Simulation summary

Formula & Space group & Case & Functional & Mean transverse strain ε$_{trans}$ [%] \\
\hline
L10 CoPt & P4/mmm & +0.5% uniaxial strain along [001] & PBEsol & -0.151 \\
Bi$_{2}$SnHf$_{6}$ & P-62m, hexagonal & +3% uniaxial strain along [0001] & r2SCAN & -0.821 \\
Co$_{2}$LaB$_{2}$ & I4/mmm, tetragonal & +1.5% uniaxial strain along [001] & r2SCAN & -0.300 \\
Mg2HfGeO6 & R3 & +1.2% uniaxial strain along [0001] & HSE06 & -0.210 \\
Cu2ZnGaTe4 & I-4 & +0.5% uniaxial strain along [100] & r2SCAN & -0.151 \\
Ce2Se2BrCl & P-4m2 & +2% uniaxial strain along [001] & PBEsol & -0.465 \\
Ga$_{3}$ZnPt$_{4}$Y$_{2}$ & P-4m2, tetragonal & -2.4% uniaxial strain along [110] & r2SCAN & 0.806 \\
Hf$_{2}$Ge & I4/mcm, tetragonal & -1.5% uniaxial strain along [110] & r2SCAN & 0.366 \\
CuLuO$_{2}$ & R-3m, rhombohedral & -0.8% uniaxial strain along [1-100] & HSE06 & 0.182 \\
Ga$_{2}$CuFe & P4/mmm, tetragonal & +1.2% uniaxial strain along [001] & PBEsol & -0.467 \\
9R-RuBaO$_{3}$ & R-3m, rhombohedral & +0.75% uniaxial strain along [1-100] & r2SCAN & -0.204 \\
Ga$_{4}$AgNi & P4/mmm, tetragonal & -1% uniaxial strain along [001] & r2SCAN & 0.423 \\
GeAs$_{2}$Te$_{4}$ & R-3m, rhombohedral & -2% uniaxial strain along [11-20] & rev-vdW-DF2 & 0.680 \\
SnTl$_{4}$Se$_{8}$ & R3m, rhombohedral & -0.75% uniaxial strain along [0001] & r2SCAN & 0.221 \\
Pd$_{3}$Te$_{8}$ & R-3, rhombohedral & +0.8% uniaxial strain along [0001] & r2SCAN & -0.264 \\
Al$_{2}$Ga$_{5}$As$_{5}$Sb$_{2}$ & R3m, rhombohedral & +3% uniaxial strain along [0001] & r2SCAN & -0.511 \\
Pd$_{2}$Rh$_{2}$SbAs & P4mm, tetragonal & -2% uniaxial strain along [110] & r2SCAN & 0.583 \\
Ga$_{4}$TeSe$_{3}$ & P6$_{3}$mc, hexagonal & +1.5% uniaxial strain along [1-100] & rev-vdW-DF2 & -0.346 \\
VSiC$_{2}$ & P3m1, trigonal & +1% uniaxial strain along [11-20] & r2SCAN & -0.238 \\
Mn$_{3}$Ge & P6$_{3}$/mmc, hexagonal & +1.6% uniaxial strain along [1-100] & PBEsol & -0.515 \\
ZrTiO4 & P-421m & -1% uniaxial strain along [001] & PBEsol & 0.344 \\
D019 SnTi$_{3}$ & P6$_{3}$/mmc, hexagonal & +0.75% uniaxial strain along [0001] & r2SCAN & -0.173 \\
LaYSbBi & R3m, rhombohedral & +2% uniaxial strain along [11-20] & r2SCAN & -0.578 \\
MnFeNi4Ga2 & P4/mmm & +2% uniaxial strain along [001] & r2SCAN & -0.865 \\